| crystal | space group | theory | lattice energy [kJ/mol] |
|---|---|---|---|
| ClGeH3 | #36 | rev-vdW-DF2 | 42.6 |